DFT results

hexagonal Ru (elemental ruthenium) (P6₃/mmc), C-S pair (interstitial C and S on Ru's site), 96-atom host supercell / PBEsol on rescaled r2SCAN geometries (remark: not checked against measurements; the interaction reaches far, so further shells and periodic images may matter) / binding energy E_b in the most energetically favorable arrangement identified (positive values indicate attraction): 0.645 eV
cleavage of the Si–O bond by aqueous HF₂⁻ in the SiF₃-OSi(OH)₃ cluster model of SiO₂, 2 additional explicit H₂O, etchant at 1 mol L⁻¹, associative reaction path / r2SCAN-D4/SMD//B3LYP-D4 (remark: this method missed its lab check) / relative Gibbs energy of the pre-reactive complex (25 °C, separated reactants as zero): -7.5 kJ/mol / relative free energy ΔG of the adduct IM1 at 25 °C (separated reactants taken as zero): -35.9 kJ/mol / free energy of the Si–F bond-forming/H-transfer transition state TS2 at 25 °C relative to the reactants at infinite separation: -9.6 kJ/mol / Gibbs energy ΔG of the 2nd intermediate (addition complex) relative to the infinitely separated reactants at 25 °C: -30.3 kJ/mol / relative free energy ΔG of the adduct INT3 at 25 °C with the separated reactants as reference: -45.2 kJ/mol / ΔG(TS4) vs. separated reactants (Si–O cleavage, 25 °C): -28.2 kJ/mol